HSE06 predicts that AuCu18Sr17P18 [C2] has a mean atomic volume of 20.9 A^3/atom.

r²SCAN predicts that Zr2O [P-3m1] has a mean atomic volume of 16.1 A^3/atom.